First-principles data

a shorted capacitor of polar (Pca21) Hf0.5Zr0.5O2 (001) between TaN(001) electrodes, 8 cation planes thick, ordered alloy, rock-salt TaN strained to fit the film, abrupt single-domain model, polarization counted from cubic fluorite by r2SCAN+rVV10 (remark: not checked against measurements) → minor principal strain imposed on the electrode to fit the film (positive in tension) 2.6 %, first principal strain ε_1 of the electrode lattice-matched to the film (tension positive) 6.9 %
lanthanum–germanium co-doped tetragonal ZrO₂ (P42/nmc), on 6.25% and 3.12% of cation sites respectively, with 1.56% of O sites vacant as compensation, stress-free, one quasi-random Zr29La2GeO63 cell by PBEsol (remark: the same calculation in r2SCAN+rVV10 missed its lab check) → mean static relative permittivity at constant strain 39.0, smallest eigenvalue of the static ε_r tensor at zero strain change 24.8, intermediate principal clamped static permittivity ε^S 43.0, largest principal low-frequency dielectric constant, clamped (fixed strain) 49.1
otherwise H-terminated Si(001)-(2×1), reaction InCl3(g) → InCl2* + Cl* (dissociative adsorption) at the two atoms of one dimer (bare Si and bare Si), 2.36 nm² cell by RPBE//r2SCAN+rVV10 (remark: not checked against measurements) → relative energy of the product (non-interacting reactants taken as zero) -2.21 eV
the aqueous cleavage of the Si-O bond of Si(OH)F2-OH by OH⁻, 3 further explicit waters, etchant at 1 mol/L, associative path by PBE0-D3(BJ)/SMD//B3LYP-D4 (remark: this method missed its lab check; the change with temperature is unreliable) → log₁₀(k_TST/s⁻¹) per bond (80 °C, [etchant] = 1 M) 3.0
amorphous InGaZnO₄ (a-InGaZnO₄), O atom (bonded to 2 In and 1 Ga; 3.31 Å from the defect) at an O vacancy holding one H (charge +1; as H on metal; the missing O was bonded to 2 Ga and 1 Zn; nearest metals Ga at 1.8 Å, Zn at 2.0 Å, Ga at 2.8 Å, In at 2.9 Å and In at 3.4 Å) by HSE06 on r2SCAN geometries (remark: such values missed their lab check; a learned potential made the glass; includes a lasting rearrangement of the glass) → electric quadrupole coupling constant C_Q of the O-17 nucleus 6.34 MHz
AbbA BaC-stacked antiparallel heterobilayer of SnS₂ on GaS, sites lettered from the bottom, anions in capitals, strained to a common lattice by optB86b-vdW (remark: not checked against measurements) → electrostatic potential offset between vacuum plateaus (top minus bottom) -53.2 mV, ω_shear (rigid layers) 16.8 1/cm, ω_LBM (rigid layers) 31.9 1/cm
gas-phase reaction NiMe2(cod) → NiMe2 + cod, cod: 1,5-cyclooctadiene by ωB97M-V//PBE0-D3(BJ) (remark: not checked against measurements; unsure, as CCSD(T) disagrees; a ground state's spin is unsure) → bond strength as the dissociation enthalpy at T = 298 K 140.9 kJ/mol, reaction Gibbs energy, Δ_rG, at T = 298 K and p = 1 bar 74 kJ/mol, reaction Gibbs energy, Δ_rG, at T = 500 K and p = 1 bar 30 kJ/mol, reaction Gibbs energy, Δ_rG, at T = 700 K and p = 1 bar -12 kJ/mol
slab model of the monoclinic Hf₀.₅Zr₀.₅O₂ (011) surface (P21/c, free-standing, 8 cation layers), Hf and Zr in alternate planes, with 1 × (O replaced by NH) on each face per 38 Å² cell by r2SCAN+rVV10 (remark: not checked against measurements; sensitive to the arrangement of H) → percent change in the distance between cation planes 1 and 2 with respect to the bulk (counting from the side with the higher vacuum level) -15.5 %, percent change in the distance between cation planes 2 and 3 with respect to the bulk (counting from the side with the higher vacuum level) 5.1 %, percent change in the distance between cation planes 3 and 4 with respect to the bulk (counting from the side with the higher vacuum level) -2.6 %, percent change in the distance between cation planes 4 and 5 with respect to the bulk (counting from the side with the higher vacuum level) 1.2 %, percent change in the distance between cation planes 5 and 6 with respect to the bulk (counting from the side with the higher vacuum level) -2.7 %, percent change in the distance between cation planes 6 and 7 with respect to the bulk (counting from the side with the higher vacuum level) 4.4 %